Computed values

[r2SCAN+rVV10] α-cristobalite SiO2(101) with a single-silanol density of 4.9 nm⁻², reaction O-Si(SiCl3)Cl2* + glycol → O-Si(SiCl3)Cl(OCH2CH2OH)* + HCl (co-reactant's ligand exchange; following O-H* + Si2Cl6 → O-Si(SiCl3)Cl2* + HCl; the grafted Si is bonded to one O of the surface; SiCl3 = trichlorosilyl), in-plane supercell area of 1.63 nm²: length of the new Si-O bond in the product = 1.63 Å, length of the new H-O bond in the product = 0.98 Å